First-principles data

Crystal & Symmetry & Functional & Density [g/cm³] & Mean distance to the nearest neighbour [Å] & Lattice constant a [Å] & Lattice constant c [Å] & Mean distance from the Cd site to its 4 nearest neighbours [Å] \\
\hline
CdZn2SeTe2 & P3m1, No. 156 & DFT-r2SCAN & 5.568 & 2.619 & 4.314 & 10.68 & 2.736 \\